DFT results

With RPBE, we obtain for a single Ru atom adsorbed at an A-type, square-microfaceted step of Cu(111) (remark: the same calculation in r2SCAN+rVV10 missed its lab check on barriers; the adatom is metastable, as it's lower once it enters or rearranges the surface) an upper-terrace diffusion barrier (hopping) of 0.073 eV, a diffusion barrier for hopping along the lower step edge of 0.398 eV, a barrier for adatom descent by rolling over the step edge, from the upper-edge site of 0.806 eV, an Ehrlich–Schwöbel barrier via hopping (saddle-point energy at the step minus that on the terrace) of 0.704 eV, a step-edge exchange barrier for downward transport, referenced to the adatom at the upper edge of 0.078 eV and an Ehrlich-Schwoebel (ES) barrier, exchange mechanism, as descent saddle minus terrace saddle of -0.024 eV.
With RPBE, we obtain for a single Ru adatom at a B step (with a triangular microfacet), with Mg in every third site of its edge, of Ru(0001) (remark: the same calculation in r2SCAN+rVV10 missed its lab check on barriers; the adatom is metastable, as it's lower once it enters or rearranges the surface; functionals disagree on its spin; the added element's arrangement is assumed) an upper-terrace diffusion barrier (hopping) of 0.746 eV, a diffusion barrier for hopping along the lower step edge of 1.130 eV, a barrier for adatom descent by rolling over the step edge, from the upper-edge site of 0.777 eV, an Ehrlich–Schwöbel barrier via hopping (saddle-point energy at the step minus that on the terrace) of 0.198 eV, a step-edge exchange barrier for downward transport, referenced to the adatom at the upper edge of 0.536 eV and an Ehrlich-Schwoebel (ES) barrier, exchange mechanism, as descent saddle minus terrace saddle of -0.043 eV.
With RPBE, we obtain for a single Ru adatom at a B step (with a triangular microfacet) of Rh(111) (remark: the same calculation in r2SCAN+rVV10 missed its lab check on barriers; the adatom is metastable, as it's lower once it enters or rearranges the surface; functionals disagree on its spin) an upper-terrace diffusion barrier (hopping) of 0.200 eV, a diffusion barrier for hopping along the lower step edge of 0.573 eV, a barrier for adatom descent by rolling over the step edge, from the upper-edge site of 0.346 eV, an Ehrlich–Schwöbel barrier via hopping (saddle-point energy at the step minus that on the terrace) of 0.395 eV, a step-edge exchange barrier for downward transport, referenced to the adatom at the upper edge of 0.075 eV and an Ehrlich-Schwoebel (ES) barrier, exchange mechanism, as descent saddle minus terrace saddle of 0.124 eV.
With RPBE, we obtain for a single Cu adatom at a close-packed step on the Ir(100) surface (remark: the same calculation in r2SCAN+rVV10 missed its lab check on barriers) an upper-terrace diffusion barrier (hopping) of 0.589 eV, a diffusion barrier for hopping along the lower step edge of 0.504 eV, a barrier for adatom descent by rolling over the step edge, from the upper-edge site of 0.748 eV and an Ehrlich–Schwöbel barrier via hopping (saddle-point energy at the step minus that on the terrace) of 0.147 eV.
Calculations on Mo/Mo(110), single adatom at a close-packed step with alternating Mo and W edge atoms with r2SCAN+rVV10 (remark: this method missed its lab check on barriers; the slab's magnetism may be an artefact; the added element's arrangement is assumed) yield an upper-terrace diffusion barrier (hopping) of 0.675 eV, a diffusion barrier for hopping along the lower step edge of 0.758 eV, a barrier for adatom descent by rolling over the step edge, from the upper-edge site of 1.690 eV, an Ehrlich–Schwöbel barrier via hopping (saddle-point energy at the step minus that on the terrace) of 1.341 eV, a step-edge exchange barrier for downward transport, referenced to the adatom at the upper edge of 0.815 eV and an Ehrlich-Schwoebel (ES) barrier, exchange mechanism, as descent saddle minus terrace saddle of 0.466 eV.